r²SCAN gives Co8 Mg1 Zr3 [R3m, No. 160] a net spin moment of 0.74 μB per atom.

r²SCAN predicts that L12 TiZn3 [Pm-3m, No. 221] has a net spin moment of 0.00 μB per atom.

optB86b-vdW predicts that HBr phase III has a net spin moment of 0.00 μB per atom.

r²SCAN gives Mg3 Nb2 O8 [Cmce, No. 64] a net spin moment of 0.00 μB per atom.

r2SCAN+rVV10 gives P1 Sb1 Sr2 Zn1 [P-6m2, No. 187] a net spin moment of 0.00 μB per atom.

r2SCAN+rVV10 gives Ba2 Sb2 Zn1 [Ibam, No. 72] a net spin moment of 0.00 μB per atom.

r²SCAN predicts that In5 Sb3 Sn1 Te1 [P1, No. 1] has a net spin moment of 0.00 μB per atom.

r²SCAN gives FeNbTe3 [P21/m] a net spin moment of 0.00 μB per atom.

r²SCAN predicts that NaAlP2S6 [P-31c] has a net spin moment of 0.00 μB per atom.

r2SCAN+rVV10 predicts that MgBe2Se3 [Cc] has a net spin moment of 0.00 μB per atom.

r²SCAN predicts that Li1 O6 Ti3 [C2/c, No. 15] (remark: the magnetic order is undecided) has a net spin moment of 0.09 μB per atom.

r²SCAN predicts that Ag2 Be1 Se4 Sn1 [I-42m, No. 121] has a net spin moment of 0.00 μB per atom.

HSE predicts that Ba2 Mg1 O3 [C2/c, No. 15] has a net spin moment of 0.00 μB per atom.

r²SCAN predicts that Ir4 Pr1 Sr1 [F-43m, No. 216] (remark: 4f moments left out) has a net spin moment of 0.00 μB per atom.

r²SCAN gives fluorite-type PtAl2 [Fm-3m] a net spin moment of 0.00 μB per atom.

r2SCAN+rVV10 gives Ca4Rh5P5 [Cmcm] a net spin moment of 0.00 μB per atom.

r²SCAN gives Li5SbO5 [C2/c] a net spin moment of 0.00 μB per atom.

r²SCAN gives Ba2In2O5 [Ima2] a net spin moment of 0.00 μB per atom.

GGA-PBEsol predicts that ordered Hf0.8Zr0.2N [I4/m, No. 87] has a net spin moment of 0.00 μB per atom.

r²SCAN predicts that C3 S1 Ti4 [P6_3/mmc, No. 194] has a net spin moment of 0.00 μB per atom.

r²SCAN predicts that Tl2S3 [Cc] has a net spin moment of 0.00 μB per atom.

r2SCAN+U gives Ca(VO)2(PO4)2 [Fdd2] (remark: the magnetic order is undecided) a net spin moment of 0.13 μB per atom.

r²SCAN predicts that Ho3 N2 [P-3m1, No. 164] (remark: 4f moments left out) has a net spin moment of 0.00 μB per atom.

r2SCAN+D4 gives Ga1 Si1 Te1 [R-3m, No. 166] a net spin moment of 0.00 μB per atom.